DFT results

We ran GGA-PBEsol on a freestanding 1 nm (111) film of Ni (space group Fm-3m) (at 300 K, for charge transport in the [1-21] direction in a slab of 5 atomic planes) (remark: not checked against measurements) and found that its width-normalized ballistic conductance is 20.2 G₀/nm, its area-normalized ballistic conductance is 1.57 ×10¹⁵ S/m², its ballistic conductance per unit area relative to bulk is 0.828, its conductivity ratio σ/σ_bulk assuming equal, constant relaxation times is 0.842 and its G↑/(G↑ + G↓) in the ballistic limit (↑ = majority spin) is 32 %.
We ran PBEsol + non-self-consistent spin-orbit coupling on rescaled r2SCAN geometries on a freestanding 0.8 nm (010) film of Ru2Si (ruthenium silicide) (space group Pnma) (at 300 K, for charge transport in the [100] direction in a slab of 4 atomic planes) (remark: not checked against measurements) and found that its width-normalized ballistic conductance is 3.24 G₀/nm, its area-normalized ballistic conductance is 0.315 ×10¹⁵ S/m², its ballistic conductance per unit area relative to bulk is 0.641 and its conductivity ratio σ/σ_bulk assuming equal, constant relaxation times is 0.453.